Calculated properties

r2SCAN run on CaMgAuIn [#36] finished: CIE L* = 80, color coordinate a* = -2, b* (CIELAB color) = -4, C* (CIELAB color) = 5
r2SCAN run on Ca2PdSnO6 [P21/c] finished: average QTAIM atomic volume of Ca = 11.3 Å3, average QTAIM atomic volume of Pd = 10.9 Å3, average QTAIM atomic volume of Sn = 9.7 Å3, average QTAIM atomic volume of O = 12.6 Å3
r2SCAN run on FeCo3Ir [#12], 193Ir Mössbauer effect finished: δIS (Ir, rel. to Ir metal) = 0.83 mm/s
r2SCAN run on ZrNiIrAl [#216] finished: compression modulus = 192 GPa
r2SCAN run on LaIr2SnP [P4/nmm], 119Sn Mössbauer spectrum finished: isomeric shift of Sn referred to CaSnO3 or SnO2 = 1.54 mm/s, Sn Mössbauer ΔEQ = 0.27 mm/s, principal EFG component Vzz at the Sn site = -3.25 ×10²¹ V/m², asymmetry parameter of the electric field gradient at Sn = 0.00
r2SCAN run on Mg4Ir2SnSi [#187] finished: CIE L* = 76, color coordinate a* = 0.00, b* (CIELAB color) = 6, C* (CIELAB color) = 6
r2SCAN run on SrCaAg2 [#51] finished: spectral width of the hyperbolic regime = 0.00 eV, average interband ε₂ between 800 and 2500 nm = 26
r2SCAN run on Hf2FeNi [#123] finished: Fermi-level DOS projected onto Hf 5d orbitals (per eV per Hf atom) = 0.61, Fermi-level DOS projected onto Fe 3d orbitals (per eV per Fe atom) = 0.45, Fermi-level DOS projected onto Ni 3d orbitals (per eV per Ni atom) = 0.54
r2SCAN run on Ca2C2I [#2] finished: average QTAIM atomic volume of Ca = 14.2 Å3, average QTAIM atomic volume of C = 18.6 Å3, average QTAIM atomic volume of I = 47.5 Å3
r2SCAN run on Nb4NiInC2 [P-6m2] finished: Fermi-level DOS projected onto Nb 4d orbitals (per eV per Nb atom) = 0.67, Fermi-level DOS projected onto Ni 3d orbitals (per eV per Ni atom) = 0.59, Fermi-level DOS projected onto In 5s orbitals (per eV per In atom) = 0.003, Fermi-level DOS projected onto In 5p orbitals (per eV per In atom) = 0.075, Fermi-level DOS projected onto C 2p orbitals (per eV per C atom) = 0.079
r2SCAN run on TaNi3Pd2 [#65] finished: Ta 5d orbital occupancy per atom = 3.9, occupied Ta 5d band center relative to the Fermi level = -3.53 eV, Ni 3d orbital occupancy per atom = 8.8, occupied Ni 3d band center relative to the Fermi level = -1.80 eV, Pd 4d orbital occupancy per atom = 9.2, occupied Pd 4d band center relative to the Fermi level = -3.70 eV
r2SCAN+rVV10 run on Rb6MgCl8 [Fm-3m] finished: valence-band separation Ev1 − Ev2 = 0.00 eV
r2SCAN+rVV10 run on C24H21F2NO3 [#1] finished: hole effective mass at 2° from the a axis = 24 mₑ, hole effective mass at 15° from the c axis = 46 mₑ
r2SCAN run on Ba2NiPd3Sn4 [#115] finished: absorption cross section per unit volume of a small sphere in water from 400 to 700 nm = 31 μm²/μm³, absorption cross section per unit volume of a small sphere in water from 700 to 1350 nm = 5.7 μm²/μm³
r2SCAN run on CuMgScSe3 [P21/m] finished: compression modulus = 62 GPa
r2SCAN run on LiCa2Pt4Ge3 [#115] finished: modulus of the calcium nuclear quadrupole coupling e²Qq/h = 1.12 MHz, Ca NQR frequency ν_NQR (highest line) = 0.226 MHz